Calculations on the etch step (*NH)(*O)2SiF + HF(g) + HF(g) → (*O)2SiF2···*NH2 + HF(g) (HF adding across the Si-N back bond, with a second HF as the proton's relay; NH in place of one of the site's O neighbours) on α-cristobalite SiO₂(101) with a single-silanol density of 4.9 × 10^14 cm⁻² (in-plane supercell area: 1.63 nm2) with HSE06-D3(BJ)//r²SCAN+rVV10 (remark: r2SCAN+rVV10 missed its lab check on barriers) yield an intrinsic activation energy (relative to the adsorbed reactant) of 0.61 eV, a saddle-point energy relative to the separated reactants of -0.37 eV and a reverse activation energy from the adsorbed products of 0.35 eV.